| Crystal | Case | Method | Remark | ¹⁴N A-tensor eigenvalue of smallest magnitude [MHz] | ¹⁴N A-tensor eigenvalue of intermediate magnitude [MHz] | Principal ¹⁴N hyperfine coupling constant of largest magnitude [MHz] | Core-polarization contribution to the ¹⁴N isotropic hyperfine coupling constant [MHz] |
|---|---|---|---|---|---|---|---|
| w-AlN | complex of O at the N position and Ge at the Al position, charge -1, spin 1/2, about C1 symmetry, nucleus: N with 3 Al at 1.82 to 1.84 Å, 2.33 Å from the atom with the most spin | HSE06 | this charge is never the stable one | 54.8 | 54.8 | 71.8 | -4.82 |
| α-GaN | complex of P at the N position and Cd at the Ga position, charge 0, spin 1/2, about Cs symmetry, nucleus: N with 4 Ga at 1.94 to 1.96 Å, 3.17 Å from the atom with the most spin, mean of 2 alike | HSE06 | - | 3.79 | 3.80 | 11.3 | -2.47 |